RbNbO₃ (space group No. 127)
functional: r2SCAN+rVV10
E_f: -2.76 eV per atom

LiTiF₄ (space group No. 88)
functional: r2SCAN+U
E_f: -3.51 eV per atom

YHfO3F (space group Fd-3m)
functional: r2SCANh
E_f: -3.89 eV per atom

SrCrO2 (space group P4/mmm)
functional: r2SCAN+U+rVV10
E_f: -2.55 eV per atom

Tl2BrCl (space group Fm-3m)
functional: DFT-r2SCAN
E_f: -1.07 eV per atom

Rb₂LiCoF₆ (space group No. 166)
functional: r2SCAN+U
E_f: -2.79 eV per atom

K₂MnPdCl₆ (space group No. 14)
functional: r2SCAN+U
E_f: -1.56 eV per atom

CsAgBr3 (space group P63/mmc)
functional: DFT-r2SCAN
E_f: -1.08 eV per atom